According to r2SCAN, neutral O_i in BaRuPtO6 (P312, No. 149) (27-atom cell, from the pure elements) has an E_form of 0.76 eV.
According to PBEsol, Ti_Mg in zinc-blende magnesium selenide (F-43m, No. 216) (1 in 27) has an energy of substitution of 1.89 eV.
At the HISS level, a (110) slab of MgMnRhPt (about 9 Å thick, with Cd for the outermost Mg) shows a theoretical energy band gap of 0.00 eV.
According to LDA, neutral Ir_Si (next to 3 Ir) in Ca3Ir2Si4 (C2/m, No. 12) (27-atom cell) has a density of states N(E) averaged over approximately EF ± 0.4 eV of 0.474 states/eV per atom.